DFT results

| Formula | Method | Remark | Branch-point energy relative to the valence band maximum [eV] |
|---|---|---|---|
| brannerite-type cobalt metavanadate | an estimate of the branch point (r²SCAN+rVV10) | by a rule for s and p bands | -0.22 |